Crystal & Symmetry & System & Theory & Result \\
\hline
Mg₂SbAs₃ & Cmc2₁ & - & DFT (PBEsol) & electron effective mass 0.36 m_0 \\
In₆GaN₇ & R3 & +2.4% uniaxial strain along [1-100] & GFN1-xTB (tight binding) & cell volume per atom 16.8 Å3/atom \\